First-principles data

Crystal  Symmetry  Method  Hole mass in the heaviest direction [mₑ]  Holes' distance to the next band at their edge [eV]  Electrons' least distance to the next band, among the states near their edge [eV]  Holes' least distance to the next band, among the states near their edge [eV]  Distance from the electrons' edge to the other spin's [eV]  Distance from the holes' edge to the other spin's [eV]
Cl4 Rb2 Se1  P4/mmm, #123  r2SCAN+rVV10  44.41  1.47  0.71  1.37  0.00  0.00
SnSiO4  I41/a  r2SCAN meta-GGA  11.16  0.52  2.32  0.00  0.00  0.00